Within r²SCAN+rVV10, the reaction Si-H* + MoCl5 → Si-MoCl4* + HCl on Si(100)-2×1:H, with a single H on every dimer atom (surface cell area 1.18 nm²) is found to have a d_Mo-Si (new bond, product state) of 2.49 angstrom.